Task: estimate the DFT-LDA result for TaVSn₂S₆TeSe [P3m1] (remark: doubtful: it includes the strain energy of another functional's geometry).
Answer: ΔE_mix vs. P3m1 Ta₂Sn₂S₆TeSe and P3m1 V₂Sn₂S₆TeSe -14.20 meV atom⁻¹